DFT results

According to r²SCAN+rVV10, tetragonal ZrO2 (P42/nmc) doped with nitrogen on 3.12% of the anion sites, charge-balanced by oxygen vacancies on 1.56% of the O sites (clamped to the polar phase's (001) plane at +2% biaxial strain, in its own lowest orientation, Zr32O61N2 cell) (remark: the tetragonal cell is distorted, and is tetragonal only on average) has a Zr effective coordination number of 6.4, a mean bond distance of Zr to its bonded neighbours of 2.135 angstrom, an O effective coordination number of 3.3, a mean bond distance of O to its bonded neighbours of 2.137 angstrom, a N effective coordination number of 3.5 and a mean bond distance of N to its bonded neighbours of 2.124 angstrom. At the r²SCAN+rVV10 level, Zr:HfO2 in the non-polar Pbcn phase, 50% Zr on cation sites (stress-free, one quasi-random Hf16Zr16O64 cell) shows a Zr effective coordination number of 5.8, a mean bond distance of Zr to its bonded neighbours of 2.095 angstrom, a Hf effective coordination number of 5.8, a mean bond distance of Hf to its bonded neighbours of 2.082 angstrom, an O effective coordination number of 2.9 and a mean bond distance of O to its bonded neighbours of 2.088 angstrom. At the r²SCAN+rVV10 level, RP-structured Ba3Zr2O7 ((001) film at +2% biaxial strain, space group Cmcm) (remark: not checked against measurements) shows an effective coordination number (ECoN) of Zr of 6, a largest deviation of Zr from its ideal lattice site of 0.04 angstrom and a largest deviation of O from its ideal lattice site of 0.08 angstrom. According to r²SCAN+rVV10, perovskite SrTiO3 with 1 Zr for Ti in 4 formula units ((001) film at -2% biaxial strain, space group P4) (remark: not checked against measurements; for one orientation of the dopants) has an effective coordination number (ECoN) of Zr of 6, a largest deviation of Zr from its ideal lattice site of 0.03 angstrom, an average Ti–ligand bond length of 1.937 angstrom, a smallest nearest-neighbor distance around Ti of 1.846 angstrom, an effective coordination number (ECoN) of Ti of 5.7 and a largest deviation of Ti from its ideal lattice site of 0.16 angstrom. At the r²SCAN+rVV10 level, o-ZrO2 (Pca2₁, polar) (clamped to the polar phase's (111) plane at -3% biaxial strain, in its own lowest orientation) shows a Zr effective coordination number of 6.7, a mean bond distance of Zr to its bonded neighbours of 2.124 angstrom, an O effective coordination number of 3.4 and a mean bond distance of O to its bonded neighbours of 2.123 angstrom. At the r²SCAN+rVV10 level, a periodic stack of TiO2 and ZrO2 (100) layers sharing one rutile lattice (2 and 2 cation planes in turn, stress-free, space group Pc) (remark: not checked against measurements) shows an effective coordination number (ECoN) of Zr of 6, a largest deviation of Zr from its ideal lattice site of 0.09 angstrom and a largest deviation of O from its ideal lattice site of 0.14 angstrom. At the r²SCAN+rVV10 level, RP-structured Ca2ZrO4 ((001) film at +2% biaxial strain, space group Pbca) (remark: not checked against measurements) shows an effective coordination number (ECoN) of Zr of 5.9, a largest deviation of Zr from its ideal lattice site of 0.00 angstrom and a largest deviation of O from its ideal lattice site of 0.68 angstrom. According to r²SCAN+rVV10, zirconium-alloyed rutile TiO2 containing 4 Zr in place of Ti per 8 formula units (one quasi-random cell, stress-free, space group Cm) (remark: not checked against measurements; its symmetry isn't settled) has an effective coordination number (ECoN) of Zr of 6, a largest deviation of Zr from its ideal lattice site of 0.10 angstrom and a largest deviation of O from its ideal lattice site of 0.15 angstrom. At the r²SCAN+rVV10 level, antipolar orthorhombic (Pbca) HfO2 with Zr on 25% of the cation sites, with the dopants filling adjacent cation planes in turn, normal to the polar phase's a axis (stress-free, Hf24Zr8O64 cell) shows a Zr effective coordination number of 6.8, a mean bond distance of Zr to its bonded neighbours of 2.148 angstrom, a Hf effective coordination number of 6.9, a mean bond distance of Hf to its bonded neighbours of 2.135 angstrom, an O effective coordination number of 3.5 and a mean bond distance of O to its bonded neighbours of 2.136 angstrom. According to r²SCAN+rVV10, RP-structured Sr4Zr3O10 (stress-free, space group P21/c) (remark: not checked against measurements; the Ruddlesden-Popper cell can't hold tilts that may lower it) has an effective coordination number (ECoN) of Zr of 6, a largest deviation of Zr from its ideal lattice site of 0.10 angstrom and a largest deviation of O from its ideal lattice site of 0.44 angstrom. According to r²SCAN+rVV10, perovskite SrTiO3 with 1 Zr for Ti in 4 formula units ((001) film clamped to the lattice of LaNiO3, space group P4) (remark: not checked against measurements; for one orientation of the dopants) has an effective coordination number (ECoN) of Zr of 5.9, a largest deviation of Zr from its ideal lattice site of 0.05 angstrom, an average Ti–ligand bond length of 1.918 angstrom, a smallest nearest-neighbor distance around Ti of 1.838 angstrom, an effective coordination number (ECoN) of Ti of 5.5 and a largest deviation of Ti from its ideal lattice site of 0.20 angstrom. At the r²SCAN+rVV10 level, monoclinic (P21/c) ZrO2 with Se on 1.56% of the anion sites (stress-free, Zr32O63Se cell) shows a Zr effective coordination number of 6.7, a mean bond distance of Zr to its bonded neighbours of 2.148 angstrom, an O effective coordination number of 3.4, a mean bond distance of O to its bonded neighbours of 2.147 angstrom, a Se effective coordination number of 3.8 and a mean bond distance of Se to its bonded neighbours of 2.587 angstrom. According to r²SCAN+rVV10, the perovskite compound SrZrO3 ((110) film at 0% biaxial strain, space group P-1) (remark: not checked against measurements) has an effective coordination number (ECoN) of Zr of 6, a largest deviation of Zr from its ideal lattice site of 0.00 angstrom and a largest deviation of O from its ideal lattice site of 0.45 angstrom. According to r²SCAN+rVV10, Zr-doped anatase TiO2 (6 Zr replacing Ti per 8 f.u.) (one quasi-random cell, stress-free, space group P-1) (remark: not checked against measurements) has an effective coordination number (ECoN) of Zr of 5.9, a largest deviation of Zr from its ideal lattice site of 0.10 angstrom and a largest deviation of O from its ideal lattice site of 0.21 angstrom. According to r²SCAN+rVV10, zirconium-alloyed rutile TiO2 containing 1 Zr in place of Ti per 8 formula units ((101) film clamped to the lattice of MoO2, space group P1) (remark: not checked against measurements; for one orientation of the dopants) has an effective coordination number (ECoN) of Zr of 6, a largest deviation of Zr from its ideal lattice site of 0.03 angstrom and a largest deviation of O from its ideal lattice site of 0.15 angstrom. At the r²SCAN+rVV10 level, ZrO2 in the antipolar orthorhombic Pbca structure with a non-compensated O vacancy content of 6.25% (per O site) (stress-free, Zr32O60 cell) shows a Zr effective coordination number of 6.3, a mean bond distance of Zr to its bonded neighbours of 2.142 angstrom, an O effective coordination number of 3.4 and a mean bond distance of O to its bonded neighbours of 2.141 angstrom. According to r²SCAN+rVV10, a periodic stack of TiO2 and ZrO2 (110) layers sharing one rutile lattice (1 and 3 cation planes in turn, stress-free, space group Pm) (remark: not checked against measurements) has an effective coordination number (ECoN) of Zr of 6, a largest deviation of Zr from its ideal lattice site of 0.09 angstrom and a largest deviation of O from its ideal lattice site of 0.15 angstrom. According to r²SCAN+rVV10, Zr-doped anatase TiO2 (5 Zr replacing Ti per 8 f.u.) (one quasi-random cell, stress-free, space group P2) (remark: not checked against measurements) has an effective coordination number (ECoN) of Zr of 5.9, a largest deviation of Zr from its ideal lattice site of 0.07 angstrom and a largest deviation of O from its ideal lattice site of 0.17 angstrom. According to r²SCAN+rVV10, a periodic stack of TiO2 and ZrO2 (001) layers sharing one rutile lattice (3 and 1 cation planes in turn, stress-free, space group Imma) (remark: not checked against measurements) has an effective coordination number (ECoN) of Zr of 6, a largest deviation of Zr from its ideal lattice site of 0.00 angstrom and a largest deviation of O from its ideal lattice site of 0.10 angstrom. At the r²SCAN+rVV10 level, tetragonal (P42/nmc) ZrO2 with N on 3.12% of the anion sites and H on 3.12% of the anion sites (stress-free, Zr32O60N2H2 cell) shows a Zr effective coordination number of 6.8, a mean bond distance of Zr to its bonded neighbours of 2.158 angstrom, an O effective coordination number of 3.4, a mean bond distance of O to its bonded neighbours of 2.159 angstrom, a H effective coordination number of 3.1 and a mean bond distance of H to its bonded neighbours of 2.156 angstrom. At the r²SCAN+rVV10 level, RP-structured Ca4Zr3O10 (stress-free, space group P21/c) (remark: not checked against measurements; the Ruddlesden-Popper cell can't hold tilts that may lower it) shows an effective coordination number (ECoN) of Zr of 6, a largest deviation of Zr from its ideal lattice site of 0.16 angstrom and a largest deviation of O from its ideal lattice site of 0.69 angstrom. At the r²SCAN+rVV10 level, Ti-site-substituted BaTiO3 in the perovskite structure (6 Zr per 8 f.u.) (one quasi-random cell, stress-free, space group P4mm) (remark: not checked against measurements; its symmetry isn't settled) shows an effective coordination number (ECoN) of Zr of 6, a largest deviation of Zr from its ideal lattice site of 0.04 angstrom, an average Ti–ligand bond length of 1.952 angstrom, a smallest nearest-neighbor distance around Ti of 1.811 angstrom, an effective coordination number (ECoN) of Ti of 5 and a largest deviation of Ti from its ideal lattice site of 0.17 angstrom. According to r²SCAN+rVV10, monoclinic (P21/c) ZrO2 with N on 1.56% of the anion sites and F on 1.56% of the anion sites (stress-free, Zr32O62NF cell) has a Zr effective coordination number of 6.7, a mean bond distance of Zr to its bonded neighbours of 2.143 angstrom, an O effective coordination number of 3.4, a mean bond distance of O to its bonded neighbours of 2.143 angstrom, a N effective coordination number of 3.9 and a mean bond distance of N to its bonded neighbours of 2.128 angstrom. At the r²SCAN+rVV10 level, monoclinic (P21/c) ZrO2 with Se on 6.25% of the anion sites (stress-free, Zr32O60Se4 cell) shows a Zr effective coordination number of 6.4, a mean bond distance of Zr to its bonded neighbours of 2.158 angstrom, an O effective coordination number of 3.4, a mean bond distance of O to its bonded neighbours of 2.154 angstrom, a Se effective coordination number of 4.3 and a mean bond distance of Se to its bonded neighbours of 2.715 angstrom. At the r²SCAN+rVV10 level, a periodic stack of TiO2 and ZrO2 (110) layers sharing one rutile lattice (3 and 1 cation planes in turn, stress-free, space group Pm) (remark: not checked against measurements; the rutile cell can't hold a distortion that may lower it; functionals give different space groups) shows an effective coordination number (ECoN) of Zr of 5.9, a largest deviation of Zr from its ideal lattice site of 0.01 angstrom and a largest deviation of O from its ideal lattice site of 0.13 angstrom.